gaseous SiCl3(OH)⁺, doublet, cation of: trichloro(hydroxy)silane / ωB97X-D3(BJ) / widest Cl–Si–O angle 120 deg